First-principles data

crystal  space group  system  functional  N(E) within ~0.4 eV of E_F [states/eV per atom]
orthorhombic calcium lanthanum copper silicide (Ca2LaCu4Si4)  Immm  neutral missing copper atom (V_Cu) (4-fold site), supercell of 33 atoms  r2SCAN+SOC  0.428
Ca3AuIn3SiGe  P-6  -  MS2  0.226